DFT results

At the r2SCAN+rVV10 level, Se_F in PbFCl (Pmmn) ((100)-oriented, in-plane biaxial strain of -2%, 1 of 8 sites doped) (remark: doubtful: it includes the strain energy of another functional's geometry) shows a substitution energy of 5.92 eV.

According to PBE+D3(BJ), Fe_Mo in ordered W₀.₇₅Mo₀.₂₅S₂ (Imm2) (1 in every 4 substituted) has a substitution energy of 3.02 eV.

According to rVV10, Ta_Zr (6-fold site) in Zr₂SSe₂Te (P3m1) (1 in every 8 substituted) has a substitution energy of 1.67 eV.

At the DFT (PBE) level, Au_Pd in Ga₂PdLi (Fm3̄m) (1 in every 8 substituted) (remark: doubtful: it includes the strain energy of another functional's geometry) shows a substitution energy of 0.72 eV.

At the DFT-LDA level, Pb_Co in CoKO₂ (Cmme) (1 in every 8 substituted) shows a substitution energy of 0.90 eV.

According to DFT (PBEsol), As_Si (site 1 of 3) in GeSi₅ (I4̄m2) (1 in every 25 substituted) has a substitution energy of 0.41 eV.

According to DFT-LDA, Ta substituting for Ti in rock-salt TiN (Fm-3m) (1 in 16) (remark: doubtful: it includes the strain energy of another functional's geometry) has a substitution energy of 1.59 eV.

At the DFT (PBEsol) level, Nb_Ti (site 1 of 3) in ordered Hf₀.₂₅Ti₀.₇₅O₂ (Cm) (1 in every 9 substituted) (remark: doubtful) shows a substitution energy of 1.29 eV.

According to SevenNet-l3i5 (machine-learned potential), Cd_Ga in gallium telluride (GaTe) (P3̄m1) (1 in every 18 substituted) has a substitution energy of -0.25 eV.

At the PBE+D3(BJ) level, Mg_In in CuPt-type In₀.₅Ga₀.₅As (1 in every 7 substituted) (remark: doubtful: it includes the strain energy of another functional's geometry) shows a substitution energy of 0.09 eV.

According to PET-OMat-S (machine-learned potential), As_P (next to 2 Ga and 2 In) in ordered In₀.₇₅Ga₀.₂₅P (Amm2) ((001)-oriented, in-plane biaxial strain of +2.25%, 1 of 16 sites doped) has a substitution energy of -0.03 eV.

At the DFT (PBEsol) level, Cd_Ga (site 2 of 3) in ordered PtAl₀.₂₅Ga₁.₇₅ (P4̄3m) (1 in every 28 substituted) (remark: doubtful) shows a substitution energy of 0.65 eV.

At the DFT (PBE) level, P_C (site 2 of 5) in silicon carbide (SiC) (P3m1) (1 in every 20 substituted) (remark: doubtful) shows a substitution energy of 2.47 eV.

According to r2SCAN+D3(BJ)-ATM, Au_Zn (site 2 of 2) in Al₃InZn₂O₈ (Cm) (1 in every 4 substituted) (remark: doubtful: it includes the strain energy of another functional's geometry) has a substitution energy of 5.23 eV.

At the DFT (PBE) level, N_C in Si₅C (P3m1) (1 in every 4 substituted) shows a substitution energy of -0.94 eV.

At the optB88-vdW level, Sb substituting for Sn in wurtzite SnC (P63mc) (1 in 18) shows a substitution energy of 2.02 eV.